compound; case; functional; remark; quadrupole coupling C_Q of ⁶⁷Zn [MHz]; field-gradient asymmetry η
low-density a-InGaZnO4 (ρ = 5.24 g/cm³); "Zn atom (with a share of the trapped electrons; neighbours O at 1.92 and 1.94 Å; nearest metal Ga at 2.55 Å; 1.4 Å from the defect) at an O vacancy (charge 0; the missing O was bonded to 1 Ga and 2 Zn; nearest metals Zn at 1.4 Å, Zn at 1.6 Å, Ga at 1.6 Å, Zn at 3.5 Å and Ga at 3.6 Å)"; LAK on r²SCAN geometries; "such values missed their lab check; a learned potential made the glass"; 44.6; 0.20